CsCl-type PdCu was studied in r2SCAN, where its second-largest principal plasma energy ħω_p as a fraction of the largest equals 1, its solar absorption efficiency of a flat surface equals 36 %, its visible light transmittance of a film 10 nm thick equals 25 %, its −ε′/ε″ (633 nm) equals 0.39, its power reflection coefficient at 633 nm equals 62 % and its reflectance difference between polarizations at 633 nm equals 0 points. B33 ZrAl was studied in r2SCAN, where its second-largest principal plasma energy ħω_p as a fraction of the largest equals 0.58, its solar absorption efficiency of a flat surface equals 48 %, its visible light transmittance of a film 10 nm thick equals 30.2 %, its −ε′/ε″ (555 nm) equals 0.00, its power reflection coefficient at 555 nm equals 46 % and its reflectance difference between polarizations at 555 nm equals 10 points. Within r2SCAN, Hf3InN (#63) is found to have a second-largest principal plasma energy ħω_p as a fraction of the largest of 0.60, a solar absorption efficiency of a flat surface of 49 %, a visible light transmittance of a film 200 nm thick of 0.00 %, a −ε′/ε″ (555 nm) of 0.00, a power reflection coefficient at 555 nm of 50 % and a reflectance difference between polarizations at 555 nm of 6 points. Within r2SCAN, Nb4CrSi3 (I4/mcm) is found to have a second-largest principal plasma energy ħω_p as a fraction of the largest of 1, a solar absorption efficiency of a flat surface of 42 %, a visible light transmittance of a film 200 nm thick of 0.00 %, a −ε′/ε″ (555 nm) of 0.00, a power reflection coefficient at 555 nm of 54 % and a reflectance difference between polarizations at 555 nm of 3 points. Within r2SCAN, Co4Be3B (#123) is found to have a second-largest principal plasma energy ħω_p as a fraction of the largest of 1, a solar absorption efficiency of a flat surface of 38 %, a visible light transmittance of a film 200 nm thick of 0.00 %, a −ε′/ε″ (555 nm) of 0.03, a power reflection coefficient at 555 nm of 52 % and a reflectance difference between polarizations at 555 nm of 0 points. Within r2SCAN, Hf3AlC (Cmcm) is found to have a second-largest principal plasma energy ħω_p as a fraction of the largest of 0.58, a solar absorption efficiency of a flat surface of 50 %, a visible light transmittance of a film 10 nm thick of 28 %, a −ε′/ε″ (633 nm) of 0.00, a power reflection coefficient at 633 nm of 48 % and a reflectance difference between polarizations at 633 nm of 7 points. Within r2SCAN, DyNiAl (P-62m) is found to have a second-largest principal plasma energy ħω_p as a fraction of the largest of 0.56, a solar absorption efficiency of a flat surface of 40 %, a visible light transmittance of a film 200 nm thick of 0.00 %, a −ε′/ε″ (555 nm) of 0.00, a power reflection coefficient at 555 nm of 54 % and a reflectance difference between polarizations at 555 nm of 8 points. Within r2SCAN, Sc2TeS (R3m) (remark: only rough, in a semimetal) is found to have a second-largest principal plasma energy ħω_p as a fraction of the largest of 1. Ta6O (#12) was studied in r2SCAN, where its second-largest principal plasma energy ħω_p as a fraction of the largest equals 0.86, its solar absorption efficiency of a flat surface equals 42 %, its visible light transmittance of a film 200 nm thick equals 0.00 %, its −ε′/ε″ (555 nm) equals 0.00, its power reflection coefficient at 555 nm equals 55 % and its reflectance difference between polarizations at 555 nm equals 4 points. Within r2SCAN, CrB4 (Pnnm) is found to have a second-largest principal plasma energy ħω_p as a fraction of the largest of 0.81, a solar absorption efficiency of a flat surface of 53 %, a visible light transmittance of a film 10 nm thick of 26 %, a −ε′/ε″ (633 nm) of 0.00, a power reflection coefficient at 633 nm of 46 % and a reflectance difference between polarizations at 633 nm of 13 points. Within r2SCAN+rVV10, La3Co2TlSn6 (#65) is found to have a second-largest principal plasma energy ħω_p as a fraction of the largest of 0.93, a solar absorption efficiency of a flat surface of 45 %, a visible light transmittance of a film 10 nm thick of 24 %, a −ε′/ε″ (1064 nm) of 0.00, a power reflection coefficient at 1064 nm of 57 % and a reflectance difference between polarizations at 1064 nm of 2 points. Within r2SCAN, Ir3Ge7-type Mo3Sb7 is found to have a second-largest principal plasma energy ħω_p as a fraction of the largest of 1, a solar absorption efficiency of a flat surface of 52 %, a visible light transmittance of a film 200 nm thick of 0.00 %, a −ε′/ε″ (555 nm) of 0.00, a power reflection coefficient at 555 nm of 54 % and a reflectance difference between polarizations at 555 nm of 0 points. Within r2SCAN, TaB (#63) is found to have a second-largest principal plasma energy ħω_p as a fraction of the largest of 1, a solar absorption efficiency of a flat surface of 42 %, a visible light transmittance of a film 10 nm thick of 23.6 %, a −ε′/ε″ (555 nm) of 0.04, a power reflection coefficient at 555 nm of 54 % and a reflectance difference between polarizations at 555 nm of 1 points. Within r2SCAN, W5Ge3 (#140) is found to have a second-largest principal plasma energy ħω_p as a fraction of the largest of 0.99, a solar absorption efficiency of a flat surface of 39 %, a visible light transmittance of a film 200 nm thick of 0.00 %, a −ε′/ε″ (555 nm) of 0.00, a power reflection coefficient at 555 nm of 51 % and a reflectance difference between polarizations at 555 nm of 5 points. Within r2SCAN, Ti2In2N (#166) is found to have a second-largest principal plasma energy ħω_p as a fraction of the largest of 1, a solar absorption efficiency of a flat surface of 43 %, a visible light transmittance of a film 200 nm thick of 0.00 %, a −ε′/ε″ (555 nm) of 0.00, a power reflection coefficient at 555 nm of 57 % and a reflectance difference between polarizations at 555 nm of 6 points. Within r2SCAN, HgSbP (#156) is found to have a second-largest principal plasma energy ħω_p as a fraction of the largest of 0.84, a solar absorption efficiency of a flat surface of 40 %, a visible light transmittance of a film 10 nm thick of 13 %, a −ε′/ε″ (633 nm) of 0.00, a power reflection coefficient at 633 nm of 54 % and a reflectance difference between polarizations at 633 nm of 3 points. Nb4W3Mo2 (P-3m1) was studied in r2SCAN, where its second-largest principal plasma energy ħω_p as a fraction of the largest equals 1, its solar absorption efficiency of a flat surface equals 34 %, its visible light transmittance of a film 200 nm thick equals 0.00 %, its −ε′/ε″ (555 nm) equals 0.05, its power reflection coefficient at 555 nm equals 58 % and its reflectance difference between polarizations at 555 nm equals 0 points. LiLa3Se4 (#221) was studied in r2SCAN+rVV10, where its second-largest principal plasma energy ħω_p as a fraction of the largest equals 1, its solar absorption efficiency of a flat surface equals 65 %, its visible light transmittance of a film 10 nm thick equals 79 %, its −ε′/ε″ (633 nm) equals 0.00, its power reflection coefficient at 633 nm equals 9 % and its reflectance difference between polarizations at 633 nm equals 0 points. Nb3Si2 (#127) was studied in r2SCAN, where its second-largest principal plasma energy ħω_p as a fraction of the largest equals 1, its solar absorption efficiency of a flat surface equals 43 %, its visible light transmittance of a film 10 nm thick equals 24 %, its −ε′/ε″ (555 nm) equals 0.00, its power reflection coefficient at 555 nm equals 51 % and its reflectance difference between polarizations at 555 nm equals 1 points. SrPt6P2 (Pa-3) was studied in r2SCAN, where its second-largest principal plasma energy ħω_p as a fraction of the largest equals 1, its solar absorption efficiency of a flat surface equals 45 %, its visible light transmittance of a film 10 nm thick equals 27 %, its −ε′/ε″ (532 nm) equals 0.00, its power reflection coefficient at 532 nm equals 47 % and its reflectance difference between polarizations at 532 nm equals 0 points. Within r2SCAN, ZrMnSi (#62) (remark: only rough, in a semimetal) is found to have a second-largest principal plasma energy ħω_p as a fraction of the largest of 0.80. Within r2SCAN, Ti3N (#167) is found to have a second-largest principal plasma energy ħω_p as a fraction of the largest of 0.70, a solar absorption efficiency of a flat surface of 45 %, a visible light transmittance of a film 200 nm thick of 0.00 %, a −ε′/ε″ (555 nm) of 0.00, a power reflection coefficient at 555 nm of 53 % and a reflectance difference between polarizations at 555 nm of 11 points. La2Te (#166) was studied in r2SCAN, where its second-largest principal plasma energy ħω_p as a fraction of the largest equals 1, its solar absorption efficiency of a flat surface equals 54 %, its visible light transmittance of a film 10 nm thick equals 54 %, its −ε′/ε″ (633 nm) equals 0.29, its power reflection coefficient at 633 nm equals 45 % and its reflectance difference between polarizations at 633 nm equals 2 points. Within r2SCAN, Ba4Ir3C5 (#12) is found to have a second-largest principal plasma energy ħω_p as a fraction of the largest of 0.68, a solar absorption efficiency of a flat surface of 62 %, a visible light transmittance of a film 200 nm thick of 0.00 %, a −ε′/ε″ (555 nm) of 0.00, a power reflection coefficient at 555 nm of 34 % and a reflectance difference between polarizations at 555 nm of 15 points.